Simulation summary

Formula & Space group & Case & Theory & Result \\
\hline
LiAg$_{2}$PO$_{4}$ & I$\bar{4}$, no. 82 & - & r²SCAN & energy above the hull (EAH) 10 meV/atom; cohesive energy 4.43 eV/atom; ρ 5.39 g cm⁻³ \\
La2PdGe & Amm2 & - & r²SCAN & ε′(633 nm) 1.2; imaginary permittivity ε″ at 633 nm 15 \\
RhPt$_{6}$Sb & P4/mmm, no. 123 & Sb-121 Moessbauer spectrometry & r²SCAN & isomeric shift of Sb referred to InSb 1.10 mm/s; Sb quadrupole coupling constant 0.56 mm/s; antimony electric field gradient (V$_{zz}$) -1.27 ×10²¹ V/m²; η of the EFG at Sb 0.00 \\
monoclinic CeH2Cl6 & C2/c & - & r²SCAN+rVV10 & cerium electric field gradient (V$_{zz}$) -9.03 ×10²¹ V/m²; η of the EFG at Ce 0.31; hydrogen electric field gradient (V$_{zz}$) 2.42 ×10²¹ V/m²; η of the EFG at H 0.01; unsigned quadrupole coupling constant (QCC) of H 0.167 MHz; maximum hydrogen nuclear quadrupole resonance (NQR) frequency 0.126 MHz \\